First-principles data

bare Cu(111), reaction HfCl4 → HfCl3* + Cl* at a full inhibitor layer of CF3COOH (bound by CF3COOH → C2O2F3* + ½ H2; 6.1 per nm²), less one molecule per cell,, 1.48 nm² cell, gas at 10 Pa / transition-state theory on r2SCAN+rVV10 (remark: not checked against measurements; from a constrained structure, not a true saddle; the inhibitors move aside, over an unknown barrier; the top may be a constrained point on the way into the layer; with estimated vibrations) / Arrhenius activation energy at 250 °C, relative to the adsorbed state 0.29 eV / log₁₀ of the Arrhenius prefactor for the surface reaction starting from the adsorbed state, in s⁻¹, at 250 °C 13.1 / common logarithm of the forward reaction rate coefficient (per second, from the adsorbed state) at 250 °C 10.3 / log10(k_rev/s⁻¹) at 250 °C 1.6
bare (111) face of iridium, reaction Ru(EtCp)2 → Ru(EtCp)* + EtCp* (Ru(EtCp)2 = bis(ethylcyclopentadienyl)ruthenium), A = 1.02 nm², P = 10 Pa / transition-state theory on optB88-vdW//r2SCAN+rVV10 (remark: r2SCAN+rVV10 missed its lab check on sticking probabilities; a higher saddle may lie on the way; crowded by its periodic images; the adsorbed molecule has a nearly broken bond) / Arrhenius activation energy at 250 °C, relative to the adsorbed state 0.53 eV / common logarithm of the forward reaction rate coefficient (per second, from the adsorbed state) at 250 °C 8.7
bare W(110), reaction Hf(NMe2)4 → C8H23HfN4* + H* (by C-H scission; Hf(NMe2)4 = tetrakis(dimethylamido)hafnium) at a full inhibitor layer of (dimethylamino)dimethyl(octyl)silane (bound by SiMe2(nOct)(NMe2) → SiC11H26N* + CH3*; 1.3 per nm²), less one molecule per cell,, 1.48 nm² cell, gas at 10 Pa / transition-state theory on rev-vdW-DF2//r2SCAN+rVV10 (remark: not checked against measurements; with estimated vibrations) / Arrhenius activation energy at 250 °C, relative to the adsorbed state 0.36 eV / common logarithm of the forward reaction rate coefficient (per second, from the adsorbed state) at 250 °C 5.1 / log10(k_rev/s⁻¹) at 250 °C -6.6 / log10 of the reaction probability at 250 °C -5.5
bare TiN(100), reaction Mo(cht)(CO)3 → Mo(cht)(CO)2* + CO* (and then CO leaves to the gas; Mo(cht)(CO)3 = tricarbonyl(cycloheptatriene)molybdenum) at a full inhibitor layer of acetylacetone (enol) (bound by Hacac → C5H7O2* + ½ H2; 3.4 per nm²), less one molecule per cell,, 1.78 nm² cell, gas at 10 Pa / transition-state theory on optB88-vdW//r2SCAN+rVV10 (remark: not checked against measurements; a spectator ligand has slipped on or left its metal; with estimated vibrations) / Arrhenius activation energy at 250 °C, relative to the adsorbed state 1.24 eV / common logarithm of the forward reaction rate coefficient (per second, from the adsorbed state) at 250 °C 1.2 / log10(k_rev/s⁻¹) at 250 °C 6.9 / Arrhenius activation energy of the gaseous product's desorption step, 250 °C 0.93 eV / base-10 logarithm of the product desorption rate constant in s⁻¹ at 250 °C 6.9 / log10 of the reaction probability at 250 °C -12.5
clean C54-TiSi2(001) surface, reaction C6H6N* + H2O → aniline + OH* at a full inhibitor layer of aniline (bound by aniline → C6H6N* + H*; 4.5 per nm²), A = 1.57 nm², P = 10 Pa / transition-state theory on rev-vdW-DF2//r2SCAN+rVV10 (remark: r2SCAN+rVV10 missed its lab check on layers' densities and losses; a higher saddle may lie on the way; a lower path may exist; the saddle may be that of another motion; the slab has a lower form) / Arrhenius activation energy at 250 °C, relative to the adsorbed state 0.80 eV / common logarithm of the forward reaction rate coefficient (per second, from the adsorbed state) at 250 °C 4.9 / log10(k_rev/s⁻¹) at 250 °C 5.9 / log10 of the reaction probability at 250 °C -6.1
bare Pt(111), reaction [C4H9O3P]H* + MoO2Cl2 → [C4H9O3P]MoO2Cl* + HCl at a full inhibitor layer of butylphosphonic acid (bound by BuPO3H2 → PC4H10O3* + ½ H2; 4.8 per nm²), 1.67 nm² cell, gas at 10 Pa / transition-state theory on rev-vdW-DF2//r2SCAN+rVV10 (remark: not checked against measurements; with estimated vibrations) / Arrhenius activation energy at 400 °C, relative to the adsorbed state 0.91 eV / common logarithm of the forward reaction rate coefficient (per second, from the adsorbed state) at 400 °C 6.4 / log10 of the reaction probability at 400 °C -7.4
OH-terminated amorphous Al2O3 (7.2 OH nm⁻²), reaction Mo(CO)6 → Mo(CO)5* + CO at a full inhibitor layer of trimethoxy(phenyl)silane (bound by SiPh(OMe)3 + H* → SiC8H11O2* + CH4O; 1.8 per nm²), less one molecule per cell,, A = 1.11 nm², P = 10 Pa / transition-state theory on rev-vdW-DF2//r2SCAN+rVV10 (remark: not checked against measurements; one patch of a glass that a learned potential made; the slab has a lower form; with estimated vibrations) / Arrhenius activation energy at 250 °C, relative to the adsorbed state 1.26 eV / common logarithm of the forward reaction rate coefficient (per second, from the adsorbed state) at 250 °C 0.9 / log10(k_rev/s⁻¹) at 250 °C 8.0 / log10 of the reaction probability at 250 °C -10.6
OH-terminated amorphous HfO2 (6.7 OH nm⁻²), reaction O-H* + HfCp(OMe)3 → O-Hf(C5H5)(OMe)2* + MeOH (HfCp(OMe)3 = (cyclopentadienyl)trimethoxohafnium) at a full inhibitor layer of aniline (bound by aniline + OH* → C6H6N* + H2O; 4.2 per nm²), less one molecule per cell,, A = 1.19 nm², P = 10 Pa / transition-state theory on ωB97M-V//r2SCAN+rVV10 (remark: not checked against measurements; from a constrained structure, not a true saddle; one patch of a glass that a learned potential made; the top may be a constrained point on the way into the layer; with estimated vibrations) / Arrhenius activation energy at 250 °C, relative to the adsorbed state 0.67 eV / common logarithm of the forward reaction rate coefficient (per second, from the adsorbed state) at 250 °C 5.6 / log10(k_rev/s⁻¹) at 250 °C 3.0 / log10 of the reaction probability at 250 °C -2.9
NH2/NH3-terminated AlN(0001) (75%/25% of top-layer Al sites) after N-H* + MoOF4 → N-MoOF3* + HF, reaction MoOF3* + H2 → MoHOF2* + HF, A = 1.00 nm², P = 10 Pa / transition-state theory on r2SCAN+rVV10 (remark: not checked against measurements; the polar slab has an unscreened field; the precursor's own reaction is doubtful; the reference surface relaxed to a lower form) / Arrhenius activation energy at 250 °C, relative to the adsorbed state 1.36 eV / log₁₀ of the Arrhenius prefactor for the surface reaction starting from the adsorbed state, in s⁻¹, at 250 °C 10.2 / common logarithm of the forward reaction rate coefficient (per second, from the adsorbed state) at 250 °C -2.9 / log10(k_rev/s⁻¹) at 250 °C 10.2 / Arrhenius activation energy of the gaseous product's desorption step, 250 °C 0.48 eV / log10 of the pre-exponential factor for product desorption in s⁻¹ at 250 °C 15.0
bare Ru(0001), reaction Hf(NMe2)4 → C8H23HfN4* + H* (by C-H scission; Hf(NMe2)4 = tetrakis(dimethylamido)hafnium) at a full inhibitor layer of pentanenitrile (bound by BuCN → C5H8N* + ½ H2; 2.5 per nm²), less one molecule per cell,, 1.57 nm² cell, gas at 10 Pa / transition-state theory on optB88-vdW//r2SCAN+rVV10 (remark: not checked against measurements; a higher saddle may lie on the way; an unconfirmed saddle; with estimated vibrations) / Arrhenius activation energy at 250 °C, relative to the adsorbed state 0.50 eV / common logarithm of the forward reaction rate coefficient (per second, from the adsorbed state) at 250 °C 8.3 / log10 of the reaction probability at 250 °C 0.0
bare (110) face of NiAl, reaction [C4H9S]* + HfCl4 → Cl* + [C4H9S]HfCl3 at a full inhibitor layer of butanethiol (bound by BuSH → C4H9S* + ½ H2; 6.5 per nm²), A = 0.92 nm², P = 10 Pa / transition-state theory on rev-vdW-DF2//r2SCAN+rVV10 (remark: not checked against measurements; a higher saddle may lie on the way; an inhibitor lifts off the surface, over an unknown barrier; an unconfirmed saddle; with estimated vibrations) / Arrhenius activation energy at 250 °C, relative to the adsorbed state 1.39 eV / common logarithm of the forward reaction rate coefficient (per second, from the adsorbed state) at 250 °C -0.9 / log10(k_rev/s⁻¹) at 250 °C 1.8 / log10 of the reaction probability at 250 °C -15.6
hydroxylated monoclinic ZrO2(-111), with 4.5 bridging OH per nm², carrying the product of Ru(C6H6)(chd) → Ru(C6H6)* + chd, reaction Ru(C6H6)* + H2 → RuH(C6H6·H)*, 1.33 nm² cell, gas at 10 Pa / transition-state theory on optB88-vdW//r2SCAN+rVV10 (remark: not checked against measurements; a lower path may exist; with estimated vibrations) / Arrhenius activation energy at 250 °C, relative to the adsorbed state 0.47 eV / common logarithm of the forward reaction rate coefficient (per second, from the adsorbed state) at 250 °C 7.4 / log10 of the forward turnover frequency in s⁻¹ at 250 °C, neglecting the reverse reaction -0.8
OH-terminated amorphous Ta2O5 (4.7 OH nm⁻²), reaction [C2H5O]* + MoCl5 → Cl* + [C2H5O]MoCl4 at a full inhibitor layer of ethanol (bound by EtOH + OH* → C2H5O* + H2O; 4.7 per nm²), less one molecule per cell,, A = 1.27 nm², P = 10 Pa / transition-state theory on r2SCAN+rVV10 (remark: not checked against measurements; from a constrained structure, not a true saddle; one patch of a glass that a learned potential made; the slab has a lower form; the top may be a constrained point on the way into the layer; with estimated vibrations) / Arrhenius activation energy at 400 °C, relative to the adsorbed state 0.89 eV / log₁₀ of the Arrhenius prefactor for the surface reaction starting from the adsorbed state, in s⁻¹, at 400 °C 11.9 / common logarithm of the forward reaction rate coefficient (per second, from the adsorbed state) at 400 °C 5.3
Cl-capped silicon (100)-(2×1) surface, one Cl on each atom of the dimers, reaction MoOCl4 → MoOCl4 (which only trades Cl with the surface, and is left with no bond to it), A = 1.18 nm², P = 10 Pa / transition-state theory on rev-vdW-DF2//r2SCAN+rVV10 (remark: this method missed its lab check on sticking probabilities; the saddle covers only part of the step) / Arrhenius activation energy at 250 °C, relative to the adsorbed state 0.94 eV / common logarithm of the forward reaction rate coefficient (per second, from the adsorbed state) at 250 °C 2.7 / log10 of the forward turnover frequency in s⁻¹ at 250 °C, neglecting the reverse reaction -7.0
model SiOCH: methylated a-SiO2, 2.8 Si-CH3 nm⁻², 1.4 OH nm⁻², reaction OH* + Si(OH)(OtBu)3 → C12H27O4Si* + H2O (Si(OH)(OtBu)3 = tris(tert-butoxy)(hydroxy)silane) at a full inhibitor layer of (dimethylamino)trimethylsilane (bound by SiMe3(NMe2) + H* → SiC3H9* + C2H7N; 0.7 per nm²), A = 1.45 nm², P = 10 Pa / transition-state theory on rev-vdW-DF2//r2SCAN+rVV10 (remark: not checked against measurements; one patch of a glass that a learned potential made; the slab may have a lower form; with estimated vibrations) / Arrhenius activation energy at 250 °C, relative to the adsorbed state 1.71 eV / common logarithm of the forward reaction rate coefficient (per second, from the adsorbed state) at 250 °C -4.3 / log10(k_rev/s⁻¹) at 250 °C 10.9 / log10 of the reaction probability at 250 °C -16.7
amorphous MoO3 with 4.1 OH per nm² (a model of molybdenum's native oxide), carrying the product of O-H* + Ru(dmpd)2 → O-Ru(dmpd)* + Hdmpd, reaction Ru(dmpd)* + H2 → RuH(dmpd)* + H* (with that H on an atom that held the fragment), A = 1.46 nm², P = 10 Pa / transition-state theory on rev-vdW-DF2//r2SCAN+rVV10 (remark: not checked against measurements; from a constrained structure, not a true saddle; one patch of a glass that a learned potential made; the precursor's own reaction is doubtful; with estimated vibrations) / Arrhenius activation energy at 250 °C, relative to the adsorbed state 1.07 eV / common logarithm of the forward reaction rate coefficient (per second, from the adsorbed state) at 250 °C 1.5 / log10(k_rev/s⁻¹) at 250 °C 2.5 / log10 of the forward turnover frequency in s⁻¹ at 250 °C, neglecting the reverse reaction -6.4